Computed values

Fd-3m Si (100) covered by Cc Ga2S3 (010) was studied in r2SCAN+rVV10 with HSE06 band edges, where its valence offset (film less substrate) equals -0.622 eV and its conduction offset (film less substrate) equals 1.24 eV. Pm-3m CoAl(100) on P4/mmm TiAl(110), fit 3 was studied in r2SCAN+rVV10, where its work of separation equals 6.54 J/m², its shortest distance across equals 2.49 Å and its contact potential equals 0.0526 eV.